First-principles data

[DFT (r2SCAN)] Co8Pd (I4/mmm), neutral Co vacancy (next to 11 Co and 1 Pd), 27-atom cell: density of states within about 0.4 eV of the Fermi level = 0.788 states/eV per atom, spin polarisation near the Fermi level = -68.91 %, net spin moment of the cell = 44.14 μB, largest spin moment on one atom = 2.024 μB
[optPBE-vdW] CaCuO₂ (P4/mmm), S_O center, 1/16 substitution: density of states within about 0.4 eV of the Fermi level = 0.213 states/eV per atom